Computed values

Calculations on Ni₃Au₂In₂ intermetallic [#166] with DFT-PBEsol yield an electronic density of states near the Fermi level (within about 0.4 eV) of 0.597 states/eV per atom, a GH of 30.46 GPa, a Hill Young's modulus EH of 85.29 GPa, an elastic stiffness coefficient c11 of 206.0 GPa, an elastic stiffness coefficient c12 of 141.7 GPa and an elastic stiffness coefficient c13 of 101.8 GPa.
Calculations on Bi substituting for Ta (next to 4 Ta and 12 V) in HfTa3V8 [P3m1] (16.7% Bi) with DFT-r2SCAN yield an electronic density of states near the Fermi level (within about 0.4 eV) of 1.166 states/eV per atom.